Computed values

compound; symmetry; case; theory; remark; result
TiCo3; R-3m, rhombohedral; (0001) facet, 6.1 Å slab; BEEF-vdW; doubtful; magnetic moment per atom 0.7 μB/atom
SnPtS3Se; C2/m, monoclinic; -; DSH; -; "calculated largest eigenvalue gap in the neighborhood of the Fermi level 1.822 eV; calculated energy gap between occupied and unoccupied states 1.822 eV"